First-principles data

compound & case & method & remark & result \\
\hline
the reaction CH2CH(CH2)O* + O* → CH2CH(CH)O* + OH* on Rh(211) & - & harmonic transition-state theory on r²SCAN+rVV10//rev-vdW-DF2 & the same calculation in rev-vdW-DF2 missed its lab check on barriers; the slab's lower magnetic state isn't used & lg(k$_{f}$/s⁻¹) at 200 °C, site-normalised, unit coverages 1.0; lg(k$_{f}$/s⁻¹) at 300 °C, site-normalised, unit coverages 3.1; lg(k$_{f}$/s⁻¹) at 400 °C, site-normalised, unit coverages 4.6; log10 k$_{b}$ (s⁻¹ per site, unit coverages) at 300 °C -2.9 \\
the reaction acac* → CH3C(CH)O* + CH3CO* on Mo(110) & acac: acetylacetonate & harmonic transition-state theory on RPBE//rev-vdW-DF2 & - & log10 of the forward rate constant in s⁻¹ at 200 °C 8.9; log10 of the forward rate constant in s⁻¹ at 300 °C 9.7; log10 of the forward rate constant in s⁻¹ at 400 °C 10.2; log10 k$_{b}$ (s⁻¹ per site, unit coverages) at 300 °C 4.0 \\
decomposition of surface-bound CH$_{3}$C(O)CCHC(CCH)CH(CH)CH$_{2}$ to surface-bound CH$_{3}$C(O)CCHC(CCH)CH(C)CH$_{2}$ and hydrogen adatom on Ru(10$\bar{1}$5) & - & harmonic transition-state theory on r²SCAN+rVV10//rev-vdW-DF2 & the same calculation in rev-vdW-DF2 missed its lab check on barriers & log10 of the forward rate constant in s⁻¹ at 200 °C 9.8; log10 of the forward rate constant in s⁻¹ at 300 °C 10.5; log10 of the forward rate constant in s⁻¹ at 400 °C 10.9; log10 k$_{b}$ (s⁻¹ per site, unit coverages) at 300 °C 7.0 \\